Computed values

With r²SCAN, we obtain for an extra Be atom in OSG (SiCOH) in which one quarter of the bridges are CH2 (for q = 0, averaged over cells with only the lowest-energy site of each counted) (remark: not checked against measurements; the glass is a bond-switching model) a heat of solution relative to bulk Be of 0.79 eV and an incorporation energy relative to an isolated Be atom of -3.00 eV.
Calculations on one H2O molecule in vitreous As2Se3 (deepest energy well in a single cell, centered 3.02 Å from the closest atom of the undisturbed matrix, with a closest contact of 2.50 Å between H and Se) with rev-vdW-DF2 on r²SCAN+rVV10 geometries (remark: not checked against measurements; a learned potential made the glass) yield a solution energy (relative to the free gas, negative if bound) of -0.56 eV.